DFT results

Task: estimate the PBEsol ΔSCF on HSE06 geometries result for a Si atom (bonded to 1 N at 1.78 Å and 3 Si at 2.36 to 2.55 Å; 2.5 Å from the defect's centre; 1.5 Å into the Si from the interface) at a Si vacancy (charge -1; spin moment 1 μB; 3.8 Å into the Si from the interface) in a stack of Si3N4 on Si(001) (remark: atoms' shifts narrowly missed their lab check; one small model of the interface; atoms move off their sites; the frozen core made Si's shifts 12% too large in test molecules).
Answer: initial-state part of the Si 2p shift (relative to the mean line inside the Si without the defect) 0.06 eV and final-state (screening) part of the Si 2p shift (relative to the mean line inside the Si without the defect) 0.09 eV

Task: estimate the PBEsol ΔSCF on HSE06 geometries result for a Si atom (bonded to 4 Si at 2.36 to 2.38 Å; 5.6 Å from the defect's centre; 1.7 Å into the Si from the Si/SiO2 interface at the channel's upper face) at interstitial H (charge 0; spin moment 1 μB; 1.4 Å into the amorphous SiO2 from the Si/SiO2 interface at the channel's upper face) in a stack of Si(001)/SiO2/HfO2 stack (remark: atoms' shifts narrowly missed their lab check; one small model of the interface; the frozen core made Si's shifts 12% too large in test molecules).
Answer: initial-state part of the Si 2p shift (relative to the mean line inside the Si without the defect) -0.18 eV and final-state (screening) part of the Si 2p shift (relative to the mean line inside the Si without the defect) 0.10 eV